DFT results

Within HISS, the H–W complex (H(i)–W(Hf)) in baddeleyite-type hafnium dioxide (μ_tot(q = +3) = 0 μB, μ_tot(q = +2) = 1 μB) (remark: the pair isn't bound at some charges; the host also self-traps holes; such values missed their lab check) is found to have a FWHM at 0 K of the luminescence from hole capture by a centre of charge +2 of 0.55 eV.
Within harmonic transition-state theory on r²SCAN+rVV10//rev-vdW-DF2, the dissociation step *Al(CH3)2 → *Al(CH3) + *CH3 on the (111) facet of Pt (remark: the same calculation in rev-vdW-DF2 missed its lab check on barriers; no saddle, as the path falls straight to the products; a reactant or product has no intact minimum) is found to have a log10 of the reverse rate coefficient in s⁻¹ per surface site at 300 °C, for unit coverages of the reacting species of 8.1.
the reaction Ta(NH3)Cp2* → Ta(NH2)Cp2* + H* on N-terminated ε-TaN(10-11) was studied in r²SCAN+rVV10//rev-vdW-DF2 (remark: this method puts whole depositions too far uphill), where its reaction energy E_rxn, non-interacting separate adsorbates equals -1.15 eV.
Within DD-r²SCAN, the Zn–Be complex (Zn(Ga)–Be(Ga)) in β-gallia (global-minimum configuration found for each charge state) (remark: the pair may not be bound; not checked against measurements) is found to have a lowest eigenvalue of the elastic dipole tensor in charge state -2, with the Fermi level at the VBM (positive for lattice expansion) of -5.0 eV, a median eigenvalue of P_ij for q = -2 and E_F = E_v (positive = lattice expansion) of -2.8 eV and a largest principal value of the elastic dipole tensor in charge state -2 with the Fermi level at the VBM (positive for lattice expansion) of -1.5 eV.
Within ωB97M-V//ωB97X-D3(BJ), the gas-phase ligand exchange Ru(acac)3 + BH3 → RuH(acac)2 + BH2OC(CH3)(CHC(CH3)(O)) (acac: acetylacetonate) (remark: not checked against measurements) is found to have a heat of reaction ΔH at 298 K of -70.4 kJ mol⁻¹, a Gibbs free energy of reaction at 100 °C and 1 bar of -86.7 kJ mol⁻¹, a Gibbs free energy of reaction at 200 °C and 1 bar of -91.7 kJ mol⁻¹, a Gibbs free energy of reaction at 300 °C and 1 bar of -96.7 kJ mol⁻¹ and a Gibbs free energy of reaction at 400 °C and 1 bar of -101.7 kJ mol⁻¹.
the third intermediate in the aqueous cleavage of the Ge-Ge bond of Ge(OH)2F-GeH3 (a cluster model of germanium) by HF2⁻ (3 further explicit waters, etchant at 1 mol/L, associative path; at this point: with the bond broken and a new group on the center) was studied in ωB97M-V/SMD//B3LYP-D4, where its IAO atomic charge at the Ge centre equals 1.88 e and its IAO charge on the leaving Ge equals -0.34 e.
Within HSE06 ΔSCF on r²SCAN+rVV10 geometries, a surface Al atom (bonded to 5 O; 2.4 Å below the adsorbate-free surface's top heavy atom; one of 2 alike) beside intact adsorbed pyridine on bare a-Al2O3 (coverage = 0.90/nm2) (remark: one small patch, and a learned potential made the glass; a bond of the surface opens) is found to have an Al 2p3/2 BE shift from the substrate signal of 0.13 eV.
B on Ga's site next to interstitial N in wurtzite GaN (P63mc) (charge 0, Cs symmetry, local vibrational mode: the 7th highest of 10, in a phonon gap) was studied in DFT (r2SCAN) (remark: its lab check passed, but had no case like this), where its harmonic vibrational wavenumber equals 470 cm^-1, its harmonic wavenumber after ¹⁴N → ¹⁵N isotopic substitution at the defect N atom equals 466 cm^-1 and its harmonic vibrational frequency with the defect's ¹¹B replaced by ¹⁰B equals 472 cm^-1.